{"formula": "PdMnO2", "sg": "R-3m, no. 166", "case": "same cell size and shape as PdCoO2", "xc": "r²SCAN", "density of states N(E) averaged over approximately EF ± 0.2 eV [states/eV per atom]": 0.504, "average Fermi velocity [10⁵ m/s]": 2.703, "spin polarisation near the Fermi level [%]": 20.34, "max. atomic spin moment ms [Bohr magnetons]": 2.870}
{"formula": "BaFeRhP2", "sg": "I-4m2, no. 119", "case": "+1% strain along [001], no Poisson relaxation", "xc": "r2SCAN+rVV10", "density of states N(E) averaged over approximately EF ± 0.2 eV [states/eV per atom]": 0.371, "strain-induced change in total energy [meV atom⁻¹]": 0.786, "uniaxial stress (+ tensile, − compressive) [GPa]": 1.314}
{"formula": "WMoRu3Rh3", "sg": "Amm2, no. 38", "xc": "LDA", "density of states N(E) averaged over approximately EF ± 0.2 eV [states/eV per atom]": 0.631}
{"formula": "ZrGaCd2", "sg": "I4/mmm", "xc": "r²SCAN", "density of states N(E) averaged over approximately EF ± 0.2 eV [states/eV per atom]": 0.785, "average Fermi velocity [10⁵ m/s]": 4.468}
{"formula": "TaWGeSi3", "sg": "P4mm, no. 99", "case": "biaxially strained by +0.8% in the (100) plane", "xc": "r2SCAN+SOC", "density of states N(E) averaged over approximately EF ± 0.2 eV [states/eV per atom]": 0.215}
{"formula": "Zr2TiZn", "sg": "P42/mmc", "case": "on the lattice of Zr2TiAu", "xc": "PBEsol", "density of states N(E) averaged over approximately EF ± 0.2 eV [states/eV per atom]": 1.009}
{"formula": "MgScPtRh", "sg": "F-43m, no. 216", "xc": "optPBE-vdW", "remark": "doubtful", "density of states N(E) averaged over approximately EF ± 0.2 eV [states/eV per atom]": 0.477}
{"formula": "ScZrN", "sg": "P-6m2, no. 187", "case": "biaxially strained by +1.5% in the (11-20) plane", "xc": "HSEsol", "density of states N(E) averaged over approximately EF ± 0.2 eV [states/eV per atom]": 0.226, "strain-induced change in total energy [meV atom⁻¹]": 6.117, "avg. in-plane stress (+ = tension) [GPa]": 4.199}
{"formula": "Ru2Ni", "sg": "P-3m1, no. 164", "case": "biaxially strained by +2.4% in the (0001) plane", "xc": "TM", "density of states N(E) averaged over approximately EF ± 0.2 eV [states/eV per atom]": 1.479, "average Fermi velocity [10⁵ m/s]": 3.422, "strain-induced change in total energy [meV atom⁻¹]": 26.45, "avg. in-plane stress (+ = tension) [GPa]": 13.80}
{"formula": "Al5N2P2Sb", "sg": "R3m", "case": "+2.25% uniaxial strain along [11-20]", "xc": "LDA", "density of states N(E) averaged over approximately EF ± 0.2 eV [states/eV per atom]": 0.195}
{"formula": "LuCuIn3", "sg": "I4mm", "xc": "r2SCAN+SOC", "density of states N(E) averaged over approximately EF ± 0.2 eV [states/eV per atom]": 0.215}
{"formula": "WPtRu", "sg": "P4/nmm", "xc": "LDA", "density of states N(E) averaged over approximately EF ± 0.2 eV [states/eV per atom]": 0.595}
{"formula": "Nb2WVC4", "sg": "Cm, no. 8", "xc": "PBEsol", "density of states N(E) averaged over approximately EF ± 0.2 eV [states/eV per atom]": 0.666, "Hill shear modulus [GPa]": 153.1, "Hill-averaged Young's modulus [GPa]": 394.7, "νH": 0.289, "speed of sound (longitudinal, polycrystalline) [km/s]": 7.469, "polycrystalline transverse sound velocity [km/s]": 4.070}
{"formula": "MgZrPdGa", "sg": "F-43m, no. 216", "xc": "OFR2", "density of states N(E) averaged over approximately EF ± 0.2 eV [states/eV per atom]": 0.397, "average Fermi velocity [10⁵ m/s]": 5.643}
{"formula": "LaAg4In", "sg": "Cmmm, no. 65", "xc": "PBEsol+D3(BJ)", "density of states N(E) averaged over approximately EF ± 0.2 eV [states/eV per atom]": 0.496}
{"formula": "AgCuSn2", "sg": "P4/mmm, no. 123", "xc": "BLYP", "density of states N(E) averaged over approximately EF ± 0.2 eV [states/eV per atom]": 0.455, "average Fermi velocity [10⁵ m/s]": 7.945}
{"formula": "LaYCuZn", "sg": "F-43m, no. 216", "xc": "mBEEF", "density of states N(E) averaged over approximately EF ± 0.2 eV [states/eV per atom]": 0.706, "average Fermi velocity [10⁵ m/s]": 4.297}
{"formula": "HfTiAg", "sg": "P4/nmm, no. 129", "xc": "HSE06", "density of states N(E) averaged over approximately EF ± 0.2 eV [states/eV per atom]": 0.330, "Hill shear modulus [GPa]": 61.37, "Hill-averaged Young's modulus [GPa]": 156.7, "elastic modulus C11 [GPa]": 213.3, "elastic modulus C12 [GPa]": 48.33, "elastic modulus C13 [GPa]": 94.49}
{"formula": "Ta5Rh", "sg": "P4/mmm, no. 123", "case": "biaxially strained by +2% in the (001) plane", "xc": "HSE06", "density of states N(E) averaged over approximately EF ± 0.2 eV [states/eV per atom]": 0.653, "strain-induced change in total energy [meV atom⁻¹]": 13.71, "avg. in-plane stress (+ = tension) [GPa]": 6.521}
{"formula": "AuPd2Sn2Sb", "sg": "R-3m", "xc": "rMS-RPBEl", "remark": "doubtful", "density of states N(E) averaged over approximately EF ± 0.2 eV [states/eV per atom]": 0.431}
{"formula": "Ba2Au", "sg": "Fm-3m, no. 225", "xc": "r2SCAN+SOC", "density of states N(E) averaged over approximately EF ± 0.2 eV [states/eV per atom]": 1.207, "average Fermi velocity [10⁵ m/s]": 3.425}
{"formula": "Ti4C2GeCd", "sg": "P-6m2", "xc": "r²SCAN", "density of states N(E) averaged over approximately EF ± 0.2 eV [states/eV per atom]": 0.392}
{"formula": "Rh2In2Sn", "sg": "P-3m1, no. 164", "case": "biaxially strained by -3% in the (0001) plane", "xc": "r²SCAN", "density of states N(E) averaged over approximately EF ± 0.2 eV [states/eV per atom]": 0.373, "avg. in-plane stress (+ = tension) [GPa]": -6.733}
{"formula": "Gd3ScO", "sg": "Pm-3m, no. 221", "case": "at 6 GPa", "xc": "WC", "remark": "not the ground state", "density of states N(E) averaged over approximately EF ± 0.2 eV [states/eV per atom]": 0.875, "spin polarisation near the Fermi level [%]": -27.22, "max. atomic spin moment ms [Bohr magnetons]": 6.970}
{"formula": "Hf2CSn MAX phase", "case": "sheared by +6.75% between the [1-100] and [0001] axes", "xc": "optB88-vdW", "density of states N(E) averaged over approximately EF ± 0.2 eV [states/eV per atom]": 0.382}
{"formula": "ZnHg2Cu3", "sg": "P-3m1", "xc": "LDA", "density of states N(E) averaged over approximately EF ± 0.2 eV [states/eV per atom]": 0.236}
{"formula": "GaB3N3As", "sg": "P3m1", "xc": "PBEsol", "density of states N(E) averaged over approximately EF ± 0.2 eV [states/eV per atom]": 0.102, "Hill shear modulus [GPa]": 113.4, "Hill-averaged Young's modulus [GPa]": 289.5, "elastic modulus C11 [GPa]": 331.0, "elastic modulus C12 [GPa]": 168.3, "elastic modulus C13 [GPa]": 96.17}
{"formula": "Ti6PdIn", "sg": "Pm-3, no. 200", "xc": "LDA", "remark": "doubtful: the average over energy may be far from the value at the Fermi level itself, and can even change the other way", "density of states N(E) averaged over approximately EF ± 0.2 eV [states/eV per atom]": 1.220}
{"formula": "Ag3BiSe4", "sg": "I-42m, no. 121", "xc": "HSE06", "density of states N(E) averaged over approximately EF ± 0.2 eV [states/eV per atom]": 0.055}
{"formula": "CuAl4", "sg": "R-3m, no. 166", "xc": "BEEF-vdW", "density of states N(E) averaged over approximately EF ± 0.2 eV [states/eV per atom]": 0.375, "orientationally averaged unscreened plasma frequency [eV]": 8.717, "unscreened plasma energy in the basal plane [eV]": 8.867, "Drude plasma energy ħω_p along the c axis [eV]": 8.408, "(ρλ)_avg over directions [10⁻¹⁶ Ω m²]": 7.568, "ρλ perpendicular to the c-axis [10⁻¹⁶ Ω m²]": 7.371}
{"formula": "TaRu2Si", "sg": "P4/mmm, no. 123", "xc": "PBEsol", "density of states N(E) averaged over approximately EF ± 0.2 eV [states/eV per atom]": 0.619, "average Fermi velocity [10⁵ m/s]": 4.715, "Hill shear modulus [GPa]": 112.1, "Hill-averaged Young's modulus [GPa]": 296.7, "elastic modulus C11 [GPa]": 448.3, "elastic modulus C12 [GPa]": 171.9}
{"formula": "Zn4OTe3", "sg": "P-43m, no. 215", "xc": "r2SCAN+SOC", "remark": "doubtful", "density of states N(E) averaged over approximately EF ± 0.2 eV [states/eV per atom]": 0.143}